DFT results

GaBAl6N8 [Pm]
functional: PBEsol+D3(BJ)
conduction-band effective mass: 0.34 m_e

B4N3P [Cm]
functional: GGA-PBE
conduction-band effective mass: 0.36 m_e

P-AuBr, nanosheet, 3L
functional: PBE+D3
conduction-band effective mass: 0.81 m_e

Hf3ZrS5Se3 [Pm]
functional: PBE+D3(BJ)
conduction-band effective mass: 0.43 m_e

LiSrAl3P4 [P-43m]
functional: GGA-PBE
conduction-band effective mass: 0.20 m_e

2H-GaS, nanosheet, thickness 1 layer
functional: DFT-LDA
conduction-band effective mass: 0.21 m_e

Cs2SrPbF6 [Fm-3m]
functional: GGA-PBE
conduction-band effective mass: 0.98 m_e

B3C6P2N [P1]
functional: GGA-PBEsol
conduction-band effective mass: 0.80 m_e

B8As4BiSb3 [I-4m2]
functional: GGA-PBE
conduction-band effective mass: 0.31 m_e

HfSSe [P3m1], nanosheet, 5L
functional: PBE+D3(BJ)
conduction-band effective mass: 0.40 m_e

SrPbHfTiO6 [Pmm2]
functional: GGA-PBEsol
remark: doubtful
conduction-band effective mass: 0.76 m_e

TlF-I, nanosheet, thickness 1 layer
functional: GGA-PBE
conduction-band effective mass: 0.37 m_e

Ge2As2O [Cmc21]
functional: PBE+D3
conduction-band effective mass: 0.27 m_e

Mg4SnGeSi2N8 [P1]
functional: r2SCAN+D3(BJ)-ATM
conduction-band effective mass: 0.31 m_e

CsKBa4As2Br4 [Imm2]
functional: GGA-PBE
conduction-band effective mass: 0.29 m_e

ordered BeBr0.5Cl1.5 [Cm]
functional: r2SCAN+D3(BJ)
conduction-band effective mass: 0.60 m_e

InTe [P-6m2], nanosheet, thickness 1 layer
functional: PBE+D3(BJ)
remark: doubtful
conduction-band effective mass: 0.15 m_e

Li2HfWO6 [R3]
functional: GGA-PBE
remark: doubtful
conduction-band effective mass: 1.26 m_e

BaSnF4 [P4/nmm]
functional: PBE+D3(BJ)
conduction-band effective mass: 0.64 m_e

ScAl2InO6 [Cm]
functional: SCAN
conduction-band effective mass: 0.47 m_e

SnPtS2Se2 [P2/m], nanosheet, thickness 1 layer
functional: PBE+D3(BJ)
conduction-band effective mass: 0.45 m_e

Y2Sc6AlInN10 [P1]
functional: r2SCAN+rVV10
conduction-band effective mass: 0.32 m_e

MgZn2CdO4 [Pm]
functional: r²SCAN
conduction-band effective mass: 0.22 m_e

δ-GaSe [P63mc], nanosheet, thickness 1 layer
functional: r2SCAN+D3(BJ)
conduction-band effective mass: 0.17 m_e

HgZnS2 [R3m]
functional: GGA-PBEsol
conduction-band effective mass: 0.06 m_e

rock salt RbCl
functional: DFT-LDA
conduction-band effective mass: 0.39 m_e
observed: electron mass = 1.038 m_e (polaron mass, cyclotron resonance)

AgLiH4N2 [Fdd2]
functional: GGA-PBE
conduction-band effective mass: 0.87 m_e

Cd3MgZn2Te6 [P31m]
functional: GGA-PBEsol
conduction-band effective mass: 0.09 m_e

InTeI [P21/c], nanosheet, 2L
functional: revPBE+D3(BJ)
conduction-band effective mass: 1.30 m_e

Sb2Se3 [Pnma], nanosheet, 2L
functional: DFT-LDA
remark: doubtful
conduction-band effective mass: 0.19 m_e

CdHgZr2S6 [R32]
functional: DFT-LDA
conduction-band effective mass: 0.38 m_e

Zn2Cd6S3Se5 [Cm]
functional: DFT-LDA
conduction-band effective mass: 0.09 m_e